Computed values

Ti3O3N2 [Cmcm], (110) surface, ending in 2 N over O, from the bulk band edges by HSE06 => electron affinity 3.96 eV
orthorhombic MgGaO(BO3) [Pnma], (210) facet, 4 O termination above B, from the bulk band edges by r²SCAN => electron affinity 2.55 eV
Ag2In2Te3S [C2], (110) surface, ending in Te over In, from the bulk band edges by r2SCAN+rVV10 => electron affinity 4.68 eV
monoclinic InTeS [P21/c], (010) facet, InTe termination above 2 S, from the bulk band edges by HSE06 => electron affinity 4.56 eV
trigonal AgSbTeO6 [P-31c], (11-24) facet, O termination above AgSbTeO4, from the bulk band edges by r²SCAN => electron affinity 5.49 eV
trigonal LaCoSeO6 [P312], (11-20) facet, O termination above O and O, from the bulk band edges by r2SCAN+U => electron affinity 3.70 eV
trigonal SrIrTeO6 [P312], (10-10) facet, Te termination above 2 O, from the bulk band edges by HSE06 => electron affinity 4.30 eV
cubic CaTa2O6 (calcium metatantalate) [Pm-3], (100) facet, half a layer of CaO2 termination above 2 O, from the bulk band edges by HSE06 => electron affinity 3.85 eV
monoclinic YAgW2O8 [C2/m], (110) facet, O termination above O and YAgO2, from the bulk band edges by r²SCAN => electron affinity 3.27 eV
orthorhombic antimony selenide [Pnma], (101) facet, Se termination above Se, from the bulk band edges by r2SCAN+rVV10 => electron affinity 4.82 eV; vs lab value: Sb2Se3 (Pnma): electron affinity 4.15 eV
trigonal LaSc(PO4)2 [P-3m1], (01-12) facet, 2 O termination above O, from the bulk band edges by r²SCAN => electron affinity 3.54 eV
B2AsP [P-4m2], (100) surface, ending in BAs over BP, from the bulk band edges by HSE06 => electron affinity 3.82 eV
tetragonal ordered BeTe0.75Se0.25 [P-4m2], (001) facet, half a layer of Be termination above Te, Be and Se, from the bulk band edges by r²SCAN => electron affinity 2.88 eV
CuGaSeS [Cc], (110) surface, ending in Se over Ga, from the bulk band edges by r²SCAN => electron affinity 4.25 eV
monoclinic Ag2Ga2TeS3 [C2], (001) facet, S termination above Ga, from the bulk band edges by r²SCAN => electron affinity 4.70 eV
hexagonal Al6(BO3)5F3 [P63/m], (0001) facet, BO3 termination above 3 Al, from the bulk band edges by HSE06 => electron affinity 1.02 eV